Computed values

Q: What does ωB97M-V//PBE0-D3(BJ) give for gaseous RuCl2 (remark: spin-orbit coupling is treated only roughly)?
A: The energy of the broken-symmetry triplet relative to the quintet is 76.1 kJ/mol.

Q: What does r2SCAN-D4//PBE0-D3(BJ) give for gaseous NbI?
A: The energy of the broken-symmetry triplet relative to the quintet is 62.4 kJ/mol.

Q: What does r2SCAN-D4//PBE0-D3(BJ) give for gaseous MoF2?
A: The energy of the broken-symmetry triplet relative to the quintet is 68.7 kJ/mol.

Task: estimate the ωB97M(2)//PBE0-D3(BJ) result for gaseous NbF.
Answer: energy of the broken-symmetry triplet relative to the quintet 48.5 kJ/mol

Task: estimate the r2SCAN-D4//PBE0-D3(BJ) result for gaseous RuF2 (remark: spin-orbit coupling is treated only roughly).
Answer: energy of the broken-symmetry triplet relative to the quintet 63.2 kJ/mol

Q: What does ωB97M-V//PBE0-D3(BJ) give for gaseous CoCl3?
A: The energy of the broken-symmetry triplet relative to the quintet is 85.1 kJ/mol.

Task: estimate the PBE0-D3(BJ) result for gaseous CoBr3.
Answer: energy of the broken-symmetry triplet relative to the quintet 47.6 kJ/mol

Task: estimate the PBE0-D3(BJ) result for gaseous VBr.
Answer: energy of the broken-symmetry triplet relative to the quintet 80.5 kJ/mol

Task: estimate the PBE0-D3(BJ) result for gaseous ReI3.
Answer: energy of the broken-symmetry triplet relative to the quintet 56.8 kJ/mol and energy of the broken-symmetry singlet relative to the quintet 83.9 kJ/mol